Simulation summary

Hg3STe2 (P3m1)
functional: DFT-PBEsol
polycrystalline shear modulus in the Voigt-Reuss-Hill approximation: 13.08 GPa
Hill-averaged Young's modulus: 35.77 GPa
stiffness matrix element C11: 62.12 GPa
stiffness matrix element C12: 38.36 GPa
stiffness matrix element C13: 31.30 GPa
stiffness matrix element C33: 78.32 GPa

Zr3Co2Cu (P4/mmm)
functional: EAM (force field)
polycrystalline shear modulus in the Voigt-Reuss-Hill approximation: 43.32 GPa
Hill-averaged Young's modulus: 116.6 GPa
stiffness matrix element C11: 151.9 GPa
stiffness matrix element C12: 113.1 GPa
stiffness matrix element C13: 113.1 GPa
stiffness matrix element C33: 151.1 GPa

Ru2Ni3PtAl6 (P4/mmm)
functional: PET-OMat-S (machine-learned potential)
polycrystalline shear modulus in the Voigt-Reuss-Hill approximation: 81.82 GPa
Hill-averaged Young's modulus: 211.7 GPa
stiffness matrix element C11: 235.7 GPa
stiffness matrix element C12: 137.1 GPa
stiffness matrix element C13: 130.1 GPa
stiffness matrix element C33: 272.4 GPa

Ag3Cu (Pmmn)
functional: MACE-MPA-0 (machine-learned potential)
polycrystalline shear modulus in the Voigt-Reuss-Hill approximation: 26.18 GPa
Hill-averaged Young's modulus: 71.67 GPa
Poisson's ratio (Voigt–Reuss–Hill average): 0.369
polycrystalline longitudinal sound velocity: 3.608 km s⁻¹
transverse acoustic velocity v_T in polycrystalline form: 1.645 km s⁻¹
Θ_D (elastic): 216.4 K

IrIn2BiO8 (Cmmm)
functional: SevenNet-l3i5 (machine-learned potential)
polycrystalline shear modulus in the Voigt-Reuss-Hill approximation: 60.45 GPa
Hill-averaged Young's modulus: 160.7 GPa
Poisson's ratio (Voigt–Reuss–Hill average): 0.329
polycrystalline longitudinal sound velocity: 5.464 km s⁻¹
transverse acoustic velocity v_T in polycrystalline form: 2.757 km s⁻¹
Θ_D (elastic): 389.4 K

Ti2CoAl3 (P63/mmc)
functional: EAM (force field)
remark: doubtful: it relaxed to a cell whose proportions differ from the given one's by over 8%
polycrystalline shear modulus in the Voigt-Reuss-Hill approximation: 25.15 GPa
Hill-averaged Young's modulus: 69.23 GPa
stiffness matrix element C11: 128.5 GPa
stiffness matrix element C12: 72.89 GPa
stiffness matrix element C13: 77.54 GPa
stiffness matrix element C33: 125.8 GPa

SrCF (C2/m)
functional: PET-MAD-S 1.6 (machine-learned potential)
polycrystalline shear modulus in the Voigt-Reuss-Hill approximation: 19.80 GPa
Hill-averaged Young's modulus: 53.38 GPa
Poisson's ratio (Voigt–Reuss–Hill average): 0.348
polycrystalline longitudinal sound velocity: 4.780 km s⁻¹
transverse acoustic velocity v_T in polycrystalline form: 2.310 km s⁻¹
Θ_D (elastic): 296.6 K

Ni2Co5Cu (Cmmm)
functional: EAM (force field)
polycrystalline shear modulus in the Voigt-Reuss-Hill approximation: 68.17 GPa
Hill-averaged Young's modulus: 180.8 GPa
Poisson's ratio (Voigt–Reuss–Hill average): 0.326
polycrystalline longitudinal sound velocity: 5.466 km s⁻¹
transverse acoustic velocity v_T in polycrystalline form: 2.777 km s⁻¹
Θ_D (elastic): 414.5 K

Rb3CoH6 (Fm-3m)
functional: DFT (LDA)
polycrystalline shear modulus in the Voigt-Reuss-Hill approximation: 18.20 GPa
Hill-averaged Young's modulus: 45.45 GPa
stiffness matrix element C11: 61.02 GPa
stiffness matrix element C12: 14.67 GPa
stiffness matrix element C44: 15.47 GPa

Ba3SrPo4 (Pm-3m)
functional: vdW-DF-C09
polycrystalline shear modulus in the Voigt-Reuss-Hill approximation: 18.47 GPa
Hill-averaged Young's modulus: 46.65 GPa
stiffness matrix element C11: 84.21 GPa
stiffness matrix element C12: 7.13 GPa
stiffness matrix element C44: 10.73 GPa

LuCuO3 (Pbcm)
functional: MACE-MPA-0 (machine-learned potential)
polycrystalline shear modulus in the Voigt-Reuss-Hill approximation: 55.55 GPa
Hill-averaged Young's modulus: 148.0 GPa
Poisson's ratio (Voigt–Reuss–Hill average): 0.332
polycrystalline longitudinal sound velocity: 5.251 km s⁻¹
transverse acoustic velocity v_T in polycrystalline form: 2.633 km s⁻¹
Θ_D (elastic): 385.4 K

MgSc2ZrO6 (R3)
functional: MACE-MPA-0 (machine-learned potential)
polycrystalline shear modulus in the Voigt-Reuss-Hill approximation: 75.10 GPa
Hill-averaged Young's modulus: 193.6 GPa
stiffness matrix element C11: 274.2 GPa
stiffness matrix element C12: 123.4 GPa
stiffness matrix element C13: 90.63 GPa
stiffness matrix element C33: 231.2 GPa

FeRhPd2 (P4/mmm), on the lattice of FeRhNi2
functional: PET-OMat-S (machine-learned potential)
polycrystalline shear modulus in the Voigt-Reuss-Hill approximation: 151.2 GPa
Hill-averaged Young's modulus: 405.9 GPa
stiffness matrix element C11: 555.3 GPa
stiffness matrix element C12: 388.6 GPa
stiffness matrix element C13: 364.8 GPa
stiffness matrix element C33: 516.0 GPa

RhCu3Al3 (R3m)
functional: PET-OMat-S (machine-learned potential)
polycrystalline shear modulus in the Voigt-Reuss-Hill approximation: 46.94 GPa
Hill-averaged Young's modulus: 124.7 GPa
stiffness matrix element C11: 179.7 GPa
stiffness matrix element C12: 94.04 GPa
stiffness matrix element C13: 73.57 GPa
stiffness matrix element C33: 251.7 GPa

Li3MgO (Pm-3m)
functional: MACE-MPA-0 (machine-learned potential)
polycrystalline shear modulus in the Voigt-Reuss-Hill approximation: 23.26 GPa
Hill-averaged Young's modulus: 57.89 GPa
stiffness matrix element C11: 55.97 GPa
stiffness matrix element C12: 28.63 GPa
stiffness matrix element C44: 33.21 GPa
Poisson's ratio (Voigt–Reuss–Hill average): 0.244

AgIn6Sn (P4/mmm)
functional: MACE-MPA-0 (machine-learned potential)
polycrystalline shear modulus in the Voigt-Reuss-Hill approximation: 5.78 GPa
Hill-averaged Young's modulus: 16.54 GPa
stiffness matrix element C11: 43.85 GPa
stiffness matrix element C12: 37.47 GPa
stiffness matrix element C13: 37.05 GPa
stiffness matrix element C33: 44.34 GPa